[r²SCAN] TiNb5Pt2 in P-4m2: resistivity times mean free path along worst axis = 18.6 ×10⁻¹⁶ Ω m²
[HSE] SrTi4O8 in C2/m: calculated band gap = 1.34 eV
[r2SCAN+rVV10] Cs2La2Te3S in P3m1: electron density of states mass = 1.5 m_e, effective density of conduction states at 300 K = 4.4e+19 per cm³, distance to the next conduction band = 0.23 eV, hole mass = 1.0 m_e, hole density of states mass = 2.2 m_e, effective density of valence states at 300 K = 8.2e+19 per cm³
[r²SCAN] Rb12Au6O in R-3: mean Bader charge (Rb) = 0.68 e, mean Bader charge (Au) = -1.09 e, mean Bader charge (O) = -1.49 e
[r²SCAN] La2Zr3Sn4 in P21/c, 119Sn Mössbauer spectrum: mean isomer shift against CaSnO3 or SnO2 = 1.80 mm/s
[r2SCAN+rVV10] Cs2K3AuP2 in P6_3/mmc: nearest neighbours (Au–P) = 2.38 Å, nearest neighbours (K–Au) = 3.28 Å, nearest neighbours (K–P) = 3.31 Å, nearest neighbours (Cs–P) = 3.62 Å
[r2SCAN+U] Cs3RbPu2Br9 in C2/m: electrons per atom (filled shells, Cs 5p) = 6.0, band centre from the Fermi level (filled shells, Cs 5p) = -10.37 eV, electrons per atom (filled shells, Rb 4p) = 6.0, band centre from the Fermi level (filled shells, Rb 4p) = -12.43 eV, electrons per atom (filled shells, Pu 6d) = 1.7, electrons per atom (filled shells, Pu 5f) = 5.6
[r²SCAN] GdWB4 in Pbam: shear modulus = 204 GPa, Young's modulus = 470 GPa, Poisson ratio = 0.15, density = 9.91 g/cm³, hydrostatic bulk modulus = 225 GPa, universal anisotropy index = 0.05